Computed values

Experiment gives ScN (Fm-3m) a Debye temperature of 721 K. With r2SCAN+rVV10, we obtain for cubic scandium mononitride a vL (polycrystal) of 10.15 km/s, a transverse elastic wave velocity in the polycrystal of 6.303 km/s and a θD from the mean sound velocity of 919.1 K. With SevenNet-l3i5 (machine-learned potential), we obtain for the (0 0 1) NiRuGeSi surface in P2_1 (4.8 Å thick layer) a surface energy γ of 1.19 J m⁻². Calculations on SnSSe in P3m1 with PBE+D3(BJ) yield an a of 3.747 angstrom, a lattice parameter c of 11.83 angstrom, a theoretical density of 5.307 g/cc, an average nearest-neighbour interatomic distance of 2.638 angstrom and an average interlayer spacing of 5.913 angstrom. With r2SCAN, we obtain for L10 PtPd an a of 2.774 angstrom, a lattice parameter c of 3.929 angstrom, a theoretical density of 16.57 g/cc, an average nearest-neighbour interatomic distance of 2.774 angstrom and a min. internuclear distance of 2.774 angstrom. With PBE, we obtain for Cu3BrI2 in Imm2 (remark: doubtful) a static dielectric constant of 9.6. Calculations on the (110) surface of HfZrCrN3 in I4mm (9.0 Å film) with PBE yield an average nearest-neighbour interatomic distance of 2.119 angstrom, a separation of the film's two opposite outermost atomic planes of 6.845 angstrom and a min. internuclear distance of 2.058 angstrom. Calculations on a 2D sheet of Al3BN4 with PET-OMat-S (machine-learned potential) (remark: doubtful: the cell and its end members may not have kept one structure) yield an E_mix (reference: BN and AlN sheets of the same type) of 179.6 meV atom⁻¹. With PBE, we obtain for Al substituting for Zn (4-fold site) in Zn2Mn3O8 in P63mc (1 in 4) an a of 5.759 angstrom, a lattice parameter c of 9.342 angstrom, a doped-site bond distance d_avg, averaged over the 4 nearest neighbours of 1.817 angstrom and a relative variation of the volume per atom of -2.098 %. Calculations on Hf2MgO5 in Cmcm with PBE yield a cell volume per atom of 13.4 Å^3/atom. Calculations on the (1 1 1) gamma′-GaNi3 surface (6.2 Å thick layer) with PBE yield an E_vac − EF of 4.79 eV. Calculations on the (0 0 1) NiCoSi2 surface in P2_1 (8.9 Å thick layer) with optB86b-vdW yield a computed band gap of 0.00 eV. Calculations on a film, in (111) orientation, of In (indium metal) (≈10-Å-thick layer) with PBEsol+D3 (remark: doubtful) yield an average DOS within approximately ±0.2 eV of the Fermi level of 0.374 states/eV per atom. Experiment gives Pd (fcc, Fm-3m) a mean surface energy of 2.1 J/m². With r2SCAN, we obtain for the (0001) hcp palladium surface in P6_3/mmc (9.1 Å thick layer) (remark: doubtful: it includes the strain energy of another functional's geometry) a surface energy γ of 1.38 J m⁻². Calculations on Ni3CoSi8 in Pmmm with LDA yield an average DOS within approximately ±0.4 eV of the Fermi level of 0.192 states/eV per atom. Calculations on ZnMg2Si2 in P2/c with r2SCAN yield an E_form of 0.10 eV/atom. Calculations on ZnCdAsPS6 in P1 with rev-vdW-DF2 (remark: doubtful: it includes the strain energy of another functional's geometry) yield a CdZnP2S6–CdZnAs2S6 mixing energy (C2 endmembers as reference) of 3.506 meV atom⁻¹. With PBEsol, we obtain for B_C in Si2CGe in P-4m2 (12.5% B-doped) an average DOS within approximately ±0.4 eV of the Fermi level of 0.214 states/eV per atom. Calculations on a film, in (001) orientation, of Ag2Li (film thickness ca. 14 Å, {0001} surface in the underlying hexagonal setting, Cd substitution at the outermost Ag positions) with PBE yield an average DOS within approximately ±0.2 eV of the Fermi level of 0.381 states/eV per atom. Calculations on Li4SeS in P4/mmm with MACE-MPA-0 (machine-learned potential) yield a Li2S–Li2Se mixing energy (Fm-3m endmembers as reference) of 9.193 meV atom⁻¹. Calculations on spinel cadmium indium oxide in Fd-3m with PBE yield a K0 of 126 GPa. Calculations on the (11-20) surface of Mg2Cl3Br in P-6m2 (10.8 Å film) with HSE03 yield a conduction band minimum below the vacuum level of 3.33 eV. Calculations on Pt4Se4Te3S in P3m1 with vdW-DF2 (remark: doubtful: it includes the strain energy of another functional's geometry) yield an E_form of -0.07 eV/atom. Calculations on a 2D sheet of γ-indium(II) selenide in R3m (3L) with HSE06@PBE yield an E_vac − E_VBM of 5.81 eV. Calculations on Pb substituting for Ga in In2GaAlO6 in R3 (1 in 4) with PBE yield an a of 5.334 angstrom, a lattice parameter c of 14.09 angstrom, a doped-site bond distance d_avg, averaged over the 6 nearest neighbours of 2.305 angstrom and a relative variation of the volume per atom of 4.825 %.